Formula & Symmetry & Case & Functional & Remark & Result \\
\hline
Ca1 N4 Sn2 Sr1 & R$\bar{3}$m & - & r2SCAN+rVV10 & - & magnetic moment 0.00 μB per atom \\
Cs2 Mo3 Ni2 O12 & P2$_{1}$3 & temperature: 300 & Boltzmann equation in r2SCAN+U & without scattering by spins & mean lattice thermal conductivity at 300 K by the Boltzmann equation in r2SCAN+U 0.93 W/(m K); lattice thermal conductivity in its worst direction at 300 K by the Boltzmann equation in r2SCAN+U 0.93 W/(m K); ratio of the best direction's lattice thermal conductivity to the worst's at 300 K by the Boltzmann equation in r2SCAN+U 1.00 \\
Ag2 H2 Pt1 & Cmcm & - & r2SCAN+D4 & - & volume 12.1 Å³ per atom \\
yttrium(II) oxide (YO) & R$\bar{3}$m & - & r2SCAN & - & formation energy -3.14 eV per atom \\